Simulation summary

crystal & symmetry & case & method & remark & result \\
\hline
(100) Fe$_{2}$BaP$_{2}$O$_{8}$ surface & P$\bar{1}$ & 8.1 Å slab & vdW-DF-C09 & doubtful: it includes the strain energy of another functional's geometry & surface energy per unit area 0.8 J m⁻² \\
Al$_{2}$SeS & P$\bar{6}$m2 & neutral $\mathrm{Se_{S}}$, 32-atom supercell, elemental reference states & PET-MAD-S 1.6+D3(BJ) (machine-learned potential) & - & formation enthalpy 0.5 eV \\
lacunar spinel Ta$_{4}$GaSe$_{8}$ & - & neutral $\mathrm{Ta_{i}}$, 26 atoms/cell & DFT-PBEsol & - & density of electronic states g(E) within roughly 0.4 eV on either side of the Fermi level 0.374 states/eV per atom \\
MoWSe$_{4}$ & Pmmn & freestanding sheet, 1-layer slab & hybrid DFT (HSE06) & - & CBM depth below vacuum 3.5 eV \\
TiSiC2 & P63mc & - & DFT-PBE & - & m$_{h}$* (harmonic average over directions) 0.622 m0; Hill-averaged shear modulus G$_{H}$ 77.58 GPa; Young's modulus (Voigt–Reuss–Hill average) 203.2 GPa; elastic tensor component C$_{11}$ 331.1 GPa; elastic tensor component C$_{12}$ 111.9 GPa \\
alpha-BiB3O6 & C2 & neutral O vacancy (site 1 of 3), 30-atom cell & DFT-PBE & - & mean radial displacement of the defect's first coordination shell (positive outward) -0.294 Å; maximum host-atom displacement 0.374 Å \\
Mn & Fm$\bar{3}$m & - & DFT (r2SCAN) & doubtful & density of electronic states g(E) within roughly 0.2 eV on either side of the Fermi level 1.324 states/eV per atom; Fermi-surface average of v$_{F}$ 4.231 10⁵ m/s \\
(010) YLu$_{2}$N$_{3}$ surface & Immm & 7.2 Å slab & DFT (r2SCAN) & - & surface energy per unit area 1.3 J m⁻² \\
As2Se3 & P21/c & sheet, 2 layers & DFT (LDA) & - & effective mass of electrons 1.02 m0 \\
NiHfSi$_{2}$ & Pmn2$_{1}$ & - & DFT-PBEsol & - & V/N 14 Å³/atom \\
As$_{2}$Te$_{3}$ & - & $\mathrm{S_{As}}$ (3-fold site) in a sheet, doped with 25% sulfur & optB86b-vdW & doubtful & workfunction 4.5 eV \\
NbS2Cl2 & C2/m & - & rev-vdW-DF2 & - & calculated minimum direct energy gap 1.325 eV \\
(11$\bar{2}$0) Ga$_{2}$AlLi$_{2}$As surface & P3m1 & 8.5 Å slab & PBE+D3(BJ) & - & density of electronic states g(E) within roughly 0.2 eV on either side of the Fermi level 0.152 states/eV per atom \\
(110) NiMo surface & P4/nmm & 11.1 Å slab & DFT-PBE & - & workfunction 4.9 eV \\
L12 Ni3Fe & Pm-3m & (111) surface, 8.1 Å film & DFT-PBEsol & - & total magnetic moment per atom 1.2 μ_B/atom \\
(100) Cu$_{4}$Co surface & C2/m & 3.7 Å slab & DFT-PBEsol & - & total magnetic moment per atom 0.3 μ_B/atom \\